Calculated properties

With r²SCAN+rVV10, we obtain for PSe [P21/c] an energy separation between the two highest valence bands of 0.00 eV.
With r²SCAN+rVV10, we obtain for trigonal K2Pt(OH)6 [P-3, trigonal] an energy separation between the two highest valence bands of 0.15 eV.
Calculations on tetragonal Na2RaP2 [I4/mmm, tetragonal] with r²SCAN+rVV10 yield an energy separation between the two highest valence bands of 0.57 eV.
Calculations on cubic Sm3Sb5O12 [I-43m, cubic] with DFT-r2SCAN yield an energy separation between the two highest valence bands of 0.00 eV.
With DFT-r2SCAN, we obtain for cubic LiIn2GaF6 [Fm-3m, cubic] an energy separation between the two highest valence bands of 0.12 eV.
Calculations on RaAg2SnSe4 [I222] with r²SCAN+rVV10 yield an energy separation between the two highest valence bands of 1.59 eV.
Calculations on BaCu2SnSe4 [I222] with r²SCAN+rVV10 yield an energy separation between the two highest valence bands of 1.21 eV.
Calculations on NaBa4B10O18ClF2 [P21/c] with DFT-r2SCAN yield an energy separation between the two highest valence bands of 0.00 eV.
With DFT-r2SCAN, we obtain for Dion–Jacobson CsBa2Nb3O10 an energy separation between the two highest valence bands of 0.00 eV.
With r²SCAN+rVV10, we obtain for trigonal TlCdAsBr6 [P312, trigonal] an energy separation between the two highest valence bands of 0.74 eV.
Calculations on triclinic C8H9I3O2Te [P-1, triclinic] with r²SCAN+rVV10 yield an energy separation between the two highest valence bands of 0.11 eV.
With r²SCAN+rVV10, we obtain for orthorhombic ordered Cs0.2K0.8Br [Immm, orthorhombic] an energy separation between the two highest valence bands of 0.00 eV.
With r²SCAN+rVV10, we obtain for tetragonal Sr3In2O5Br2 [I4/mmm, tetragonal] an energy separation between the two highest valence bands of 0.00 eV.
Calculations on monoclinic Rb2SmYTe4 [P2/m, monoclinic] with r²SCAN+rVV10 yield an energy separation between the two highest valence bands of 0.00 eV.
With r²SCAN+rVV10, we obtain for Tl2AgTaS4 [P21/c] an energy separation between the two highest valence bands of 0.00 eV.
Calculations on trigonal K3BiAs6Se12 [P-3, trigonal] with r²SCAN+rVV10 yield an energy separation between the two highest valence bands of 0.18 eV.
With DFT-r2SCAN, we obtain for Rb2Tl2CdF6 [C2/m] an energy separation between the two highest valence bands of 0.28 eV.
Calculations on tetragonal GaVO4 [I-4, tetragonal] with DFT-r2SCAN yield an energy separation between the two highest valence bands of 0.00 eV.
Calculations on cubic Sm3Au3Sb4 [I-43d, cubic] with r²SCAN+rVV10 yield an energy separation between the two highest valence bands of 0.00 eV.
Calculations on NaInP2O7 [C2] with DFT-r2SCAN yield an energy separation between the two highest valence bands of 0.19 eV.
Calculations on pyrite-type RuSe2 with DFT-r2SCAN yield an energy separation between the two highest valence bands of 0.00 eV.
Calculations on Na2LiGaP2 [Cmce] with DFT-r2SCAN yield an energy separation between the two highest valence bands of 0.06 eV.
With DFT-r2SCAN, we obtain for MgInF5 [C2/c] an energy separation between the two highest valence bands of 0.01 eV.
With r²SCAN+rVV10, we obtain for C11H12O6 [P-1] an energy separation between the two highest valence bands of 0.06 eV.
Calculations on monoclinic K5TlCl6 [C2/m, monoclinic] with r²SCAN+rVV10 yield an energy separation between the two highest valence bands of 0.95 eV.
With DFT-r2SCAN, we obtain for monoclinic ScMo2O7F [P2/c, monoclinic] an energy separation between the two highest valence bands of 0.00 eV.
With r²SCAN+rVV10, we obtain for triclinic Fr2Ga2SeS3 [P1, triclinic] an energy separation between the two highest valence bands of 0.06 eV.
Calculations on Sn2As2Se5 [P-3m1] with r²SCAN+rVV10 yield an energy separation between the two highest valence bands of 0.63 eV.
Calculations on orthorhombic RbPrHgTe3 [Cmcm, orthorhombic] with r²SCAN+rVV10 yield an energy separation between the two highest valence bands of 0.09 eV.
Calculations on CeHf3O8 [P-1] with DFT-r2SCAN yield an energy separation between the two highest valence bands of 0.01 eV.
Calculations on Li3Tb3ZrS8 [R-3m] with DFT-r2SCAN yield an energy separation between the two highest valence bands of 0.05 eV.
Calculations on trigonal BaBe2CdH8 [P-3m1, trigonal] with DFT-r2SCAN yield an energy separation between the two highest valence bands of 0.00 eV.